Calculated properties

At the DFT (PBEsol) level, the band of the symmetric Si-C stretch of CH3 bonded to Si (mixed with the symmetric Si-O stretch of O bonded to two Si; motion of the slab's own bonds; one mode per cell) at the reacting site after the step O-H* + SiMe3(NC4H8) → O-SiMe2(NC4H8)* + CH4 on α-cristobalite SiO2(101) with 4.9 single silanols per nm² (1.6 nm² cell) (remark: not checked against measurements; the product may have lower forms; less sure, as it couples to atoms that were held) shows an infrared intensity (per cell, field normal to the surface) of 2.9 km/mol.